polar orthorhombic hafnium dioxide (Pca21), Ti_Hf center, charge -1, spin 1/2, about C1 symmetry, nucleus: O with 2 Hf at 2.01 to 2.10 Å and 1 Ti at 2.11 Å, 2.11 Å from the atom with the most spin by DD-PBE0 on HSE06 geometries (remark: the electron may be partly the host's own) => isotropic ¹⁷O hyperfine constant A_iso 2.96 MHz, uniaxial hyperfine constant b of the oxygen-17 nucleus (A∥ = a + 2b) -1.44 MHz, nuclear quadrupole coupling constant of ¹⁷O 1.77 MHz, Voronoi atomic spin population ρ 0.011 electrons